LuAlSe3 (C2/m) was studied in MACE-MPA-0 (machine-learned potential), where its wavenumber of the lowest-lying optical phonon at the Brillouin zone centre (negative if imaginary) equals 38.35 1/cm.
Pb2ZnTe3 (I4/mmm) (at 0.5 GPa) was studied in r²SCAN, where its volume equals 31.3 Å^3/atom.
Ba2ZnN2 (I4/mmm) (-2% biaxial strain in the (100) plane) was studied in GGA-PBEsol, where its calculated Eg (direct) equals 0.302 eV.
Within GGA-PBEsol, Al3PAs2 (P3m1) (+1.5% biaxial strain in the (11-20) plane, other dimensions held) (remark: doubtful) is found to have a me* of 0.33 m0.
Within GGA-PBE, NbW5 (Cmmm) (remark: doubtful: it includes the strain energy of another functional's geometry) is found to have a formation enthalpy of -0.02 eV/atom.
Within GGA-PBEsol, In4GaAlP6 (Cm) (+1.5% uniaxial strain along [100]) is found to have an a of 17.95 Å, a unit-cell parameter b of 4.028 Å, a c of 8.060 Å, a ρ of 4.343 g/cm³, a nearest-neighbor distance averaged over all atoms of 2.461 Å and a d_min(P–first shell) of 2.394 Å.
NbSSe (P3m1) was studied in GGA-PBE (remark: doubtful), where its electronic density of states near the Fermi level (within about 0.4 eV) equals 0.689 states/eV per atom.
Sc2O2Se (I4/mmm) (at 6 GPa) was studied in GGA-PBEsol, where its volume change equals -5.028 %.
Within GGA-PBEsol, Ga4Al2P5As (Pmm2) is found to have a K0 of 83 GPa.
Within LDA, Bi5SbSe4Te5 (Cm) (remark: doubtful: it includes the strain energy of another functional's geometry) is found to have a formation enthalpy of -0.24 eV/atom.
L12 Fe3Ga was studied in r²SCAN, where its magnetic moment equals 1.81 μB/atom.
Sr2RuSnO6 (I4/m) was studied in RPBE, where its formation enthalpy equals -1.95 eV/atom.